Simulation summary

hydroxylated (101) face of α-cristobalite SiO₂ with 4.9 OH nm⁻² present as single silanols, loss peak (mostly the O-H stretch of OH bonded to Si) in the infrared difference spectrum (after less before, reacting groups only, field normal to the surface, 20 cm-1 line width) of the step O-SiMe3* + GaMe3 → O-GaMe2* + SiMe4 (earlier: SiMe3(NMe2) binds at O-H and loses NMe2 as HNMe2), simulation cell of 1.6 nm²; r²SCAN+rVV10 (remark: such values missed their lab check in r2SCAN+rVV10; the product may have lower forms); ω_harm: 3783 1/cm
(2×1) reconstruction of clean Si(001), band of the O-H stretch of OH bonded to Si (one mode per cell) at the reacting site after the step H2O(g) → OH* + H* (at the two atoms of one dimer (bare Si and bare Ge)), simulation cell of 2.4 nm²; rev-vdW-DF2 (remark: the product may have lower forms); ω_harm: 3661 1/cm
β-Si₃N₄(0001) with 6.0 NH₂/nm² and 6.0 NH/nm², band of the symmetric N-H stretch of weakly hydrogen-bonded NH2 bonded to Hf and Si (one mode per cell) at the reacting site before the step N-Hf(NH2)(NEtMe)2* + NH3 → N-Hf(NH2)2(NEtMe)* + HNEtMe (earlier: Hf(NEtMe)4 binds at N-H and loses NEtMe as HNEtMe, then NH3 replaces the grafted group's NEtMe with NH2, releasing HNEtMe), simulation cell of 1.5 nm²; DFT (PBEsol) (remark: such values missed their lab check in r2SCAN+rVV10); ω_harm: 3362 1/cm
hexagonal GaN, Mg_Ga–Fe_Ga pair, charge -1, Cs symmetry, local vibrational mode: the highest of 3, in a phonon gap; RPBE at r²SCAN's lattice (remark: its lab check passed, but had no case like this); harmonic vibrational wavenumber: 367 1/cm
anatase TiO2 (space group I41/amd), Y on Ti's site next to interstitial H, charge 0, C1 but nearly Cs symmetry, local vibrational mode: the 2nd highest of 2, a bend or wag of H across its bond to O; r2SCAN meta-GGA; harmonic vibrational wavenumber: 944 1/cm; harmonic frequency ω with an O atom 0.97 Å away from the defect's H labeled as ¹⁸O instead of ¹⁶O: 942 1/cm
clean Mo(110) surface, band of the O-C stretch of CH3 bonded to O (one mode per cell) at the reacting site before the step OMe* + H* → MeOH (earlier: MeOH dissociates at a bond to H), simulation cell of 1.1 nm²; DFT (PBEsol) (remark: such values missed their lab check in r2SCAN+rVV10); ω_harm: 1011 1/cm
Si0.5Ge0.5(100)-(2×1), with one H on each dimer atom, band of the rock of CH3 bonded to N (mixed with the rock of CH3 bonded to C; the lower in wavenumber of 2 such; 6 modes per cell) at the reacting site after the step Si-H* + Hf(NEtMe)4 → Si-Hf(NEtMe)3* + HNEtMe, 1.2 nm² cell; DFT (PBEsol) (remark: one random arrangement of the alloy; the product may have lower forms); intensity-weighted average harmonic wavenumber: 1065 1/cm
zinc-blende GaAs (space group F4̄3m), B_Ga–As_Ga pair, charge 0, Cs symmetry, local vibrational mode: the 3rd highest of 3; r2SCAN meta-GGA; harmonic vibrational wavenumber: 479 1/cm; harmonic vibrational frequency (64-site supercell, single k-point): 473 1/cm; harmonic LVM frequency for ¹⁰B instead of ¹¹B at the defect B site: 500 1/cm
clean Rh(111) surface, band of the antisymmetric deformation of CH3 bonded to O (2 modes per cell) at the reacting site before the step OMe* + H* → MeOH (earlier: MeOH dissociates at a bond to H), simulation cell of 1.0 nm²; rev-vdW-DF2 (remark: such values missed their lab check in r2SCAN+rVV10); intensity-weighted average harmonic wavenumber: 1419 1/cm
amorphous InGaZnO₄ surface with 6.9 OH groups per nm², band of the bend of OH bonded to Ga (the higher in wavenumber of 2 such; one mode per cell) at the reacting site before the step O-H* + WF6 → O-WF5* + HF, simulation cell of 1.2 nm²; r²SCAN+rVV10 (remark: such values missed their lab check in r2SCAN+rVV10; one small patch, and a learned potential made the glass); ω_harm: 987 1/cm; harmonic wavenumber with deuterium substituted for hydrogen: 732 1/cm
hydroxylated (001)-oriented monoclinic HfO₂ surface with 7.6 × 10¹⁴ bridging OH/cm², band of the Mo-O stretch of O bonded to Mo (one mode per cell) at the reacting site after the step O-H* + MoO2Cl2 → O-MoO2Cl* + HCl, simulation cell of 1.1 nm²; rev-vdW-DF2 (remark: such values missed their lab check in r2SCAN+rVV10; the product may have lower forms); ω_harm: 962 1/cm
CaF₂ (space group Fm3̄m), O_F–O_F pair, charge 0, D2h symmetry, local vibrational mode: the 2nd highest of 3; r2SCAN meta-GGA; harmonic vibrational wavenumber: 509 1/cm; vibrational frequency in the harmonic approximation with both oxygen atoms of the defect as oxygen-18 rather than oxygen-16: 490 1/cm
2H-MoS2 (space group P63/mmc), vacancy of S next to interstitial H, 2H polytype, at the measured lattice, charge -1, C3v symmetry, local vibrational mode: the highest of 2; HSE06 hybrid DFT; harmonic vibrational wavenumber: 1125 1/cm
hydroxylated α-Al2O3(0001), with 15.3 bridging OH per nm², loss peak (mostly the antisymmetric C-H stretch of CH3 bonded to Si) in the infrared difference spectrum (after less before, reacting groups only, field normal to the surface, 20 cm-1 line width) of the step O-SiMe3* + Al2Me6 → O-Al2Me5* + SiMe4 (earlier: SiMe3(NMe2) binds at O-H and loses NMe2 as HNMe2), 1.4 nm² cell; r²SCAN+rVV10 (remark: such values missed their lab check in r2SCAN+rVV10; the product may have lower forms); ω_harm: 3081 1/cm
clean Ir(111) surface, loss peak (mostly the antisymmetric deformation of CH3 bonded to C) in the infrared difference spectrum (after less before, reacting groups only, field normal to the surface, 20 cm-1 line width) of the step Et* + H* → C2H6 (earlier: C2H6 dissociates at a bond to H), simulation cell of 1.0 nm²; r²SCAN+rVV10 (remark: such values missed their lab check in r2SCAN+rVV10; the product may have lower forms); ω_harm: 1435 1/cm
2H-WSe2 (space group P63/mmc), P on Se's site next to Ta on W's site, 2H polytype, at the measured lattice, charge 0, Cs symmetry, local vibrational mode: the 2nd highest of 3; HSE06 hybrid DFT; harmonic vibrational wavenumber: 366 1/cm